First-principles data

(100)-oriented AuBi2 surface (space group No. 15) by RPBE (remark: relaxed again to a volume 9% larger than its try's) => *COOH adsorption energy ΔE from RPBE 0.27 eV, *HCOO adsorption energy ΔE from RPBE -0.27 eV, RPBE adsorption energy difference (COOH minus HCOO) 0.536 eV